* VZn2O4 [Imma, #74]: r2SCAN+U theoretical band gap 1.31 eV
* Sr2NiSbO6 [I4/m]: DFT-r2SCAN (remark: the magnetic order is undecided) net magnetic moment 0.00 μB/atom
* WCsOF5 [Cm, #8]: r2SCAN+rVV10 formation energy -2.98 eV/atom
* TaPO2N2 [P4322, #95]: r2SCAN+rVV10 volume 10.1 Å³/atom
* BeMnTi [Cmcm, #63]: r2SCAN+rVV10 density 4.98 g/cm³, energy above competing phases 78 meV/atom, cohesive energy 4.23 eV/atom, states at Fermi level 0.83 per eV per atom
* Fe3Hg2O2F7 [C2/m, #12]: r2SCAN+U density 6.27 g/cm³, energy above competing phases 15 meV/atom
* MnPdAs [Pnma]: DFT-r2SCAN volume 16.0 Å³/atom
* Al2MgS4 [I-4, #82]: HSEsol formation energy -1.34 eV/atom
* In2CaSe4 [R-3m, #166]: DFT-HSE06 theoretical band gap 0.88 eV
* FeOF [Pmn21]: r2SCAN+U density 4.55 g/cm³, energy above competing phases 7 meV/atom; vs expt.: FeOF (rutile, P42/mnm): density 4.56 g/cm³ (X-ray density, X-ray cell)
* Sn2Au3Cs5 [P-4, #81]: DFT-r2SCAN net magnetic moment 0.00 μB/atom
* GeTa4Te4 [Ibam]: DFT-PBE volume 30.4 Å³/atom
* CoBa2KO5 [P-1, #2]: r2SCAN+U volume 17.5 Å³/atom
* Sc4MgYbO8 [F-43m, #216]: DFT-PBE density 4.64 g/cm³, energy above competing phases 18 meV/atom, cohesive energy 6.49 eV/atom
* InPd2Th [P63/mmc, #194]: DFT-r2SCAN volume 21.4 Å³/atom
* Fe3O5H2 [P21/m, #11]: r2SCAN+U volume 9.6 Å³/atom
* RbCs2Br3 [P4/mmm, #123], start: r²SCAN: G0W0 from r2SCAN least direct gap by G0W0 from r2SCAN 7.28 eV, excess of the least direct gap over the band gap by G0W0 from r2SCAN 0.03 eV
* SnPtSc [P-62m, #189]: DFT-r2SCAN density 10.17 g/cm³, energy above competing phases 36 meV/atom, cohesive energy 5.39 eV/atom, states at Fermi level 0.32 per eV per atom
* SnBa4SbI [Imma, #74]: r2SCAN+rVV10 density 3.85 g/cm³, energy above competing phases 189 meV/atom, cohesive energy 3.48 eV/atom
* VO2(R): r2SCAN+U+rVV10 formation energy -2.46 eV/atom; vs expt.: formation enthalpy -713 kJ/mol (tetragonal)
* VTa2C2 [R-3m, #166]: DFT-PBE density 12.09 g/cm³, energy above competing phases 67 meV/atom, cohesive energy 8.01 eV/atom, states at Fermi level 0.34 per eV per atom
* AlV3 [Pm-3m, #221]: DFT-r2SCAN volume 13.8 Å³/atom
* V2BO4 [Imm2, #44], spin-restricted: DFT-PBE density 5.09 g/cm³, cohesive energy 6.38 eV/atom, states at Fermi level 0.52 per eV per atom
* YLiRb2F6 [Fm-3m, #225]: DFT-r2SCAN net magnetic moment 0.00 μB/atom
* SbSBr [P3m1, #156]: r2SCAN+D4 formation energy -0.42 eV/atom
* AgLuCaTe3 [Imm2, #44]: DFT-r2SCAN net magnetic moment 0.00 μB/atom
* MgYCsF6 [F-43m, #216]: DFT-HSE06 net magnetic moment 0.00 μB/atom
* Sr2LiSiO4F [P21/m, #11]: DFT-HSE06 theoretical band gap 6.73 eV
* KBOS [Ima2, #46]: r2SCAN+rVV10 energy above competing phases 83 meV/atom
* V7Mn2O11 [P-1, #2]: r2SCAN+U volume 10.1 Å³/atom
* CoSrGe2O6 [R-3, #148]: r2SCAN+U (remark: the magnetic order is undecided) net magnetic moment 0.30 μB/atom
* ZnAg2Na2Te3 [P63mc, #186]: DFT-r2SCAN net magnetic moment 0.00 μB/atom